GaCo3Mn2 (Cmmm) by DFT (r2SCAN) -> E_form -0.17 eV atom⁻¹
NbCu3Te2S2 (Cmm2) by DFT (r2SCAN) -> magnetization M 0.00 μB/atom
α-GaLiO2 by hybrid DFT (HSE06) -> calculated smallest valence-to-conduction band separation at the same k-point 6.15 eV, calculated fundamental gap including spin–orbit effects 5.95 eV, density 5.13 g/cc, energy above the lowest-energy combination of other phases 62 meV/atom; vs measured: GaLiO2 (Pna21): band gap 5.2 eV; GaLiO2 (orthorhombic, Pna21): density 4.17 g/cm³ (single crystal)
AlZr3C (Cmcm), Mn as a dilute alloying solute by DFT (r2SCAN) -> solution energy of Mn 0.19 eV, ΔH_sol(Mn) at saturation 0.43 eV, change in supercell volume due to one Mn atom -1.4 Å3
Hg2AgBSe4 (I-42m) by r2SCAN+rVV10 -> density 7.30 g/cc, energy above the lowest-energy combination of other phases 40 meV/atom, E_coh per atom 2.89 eV atom⁻¹
Ta12AlGd3O36 (Cm) by DFT (r2SCAN) -> calculated energy band gap 3.95 eV
ZrHf3O8 (P-1) by DFT (r2SCAN) -> total (electronic + ionic) dielectric constant 18.1
GdThTe6 (Amm2) by DFT (r2SCAN) -> maximum local magnetic moment 7.07 μB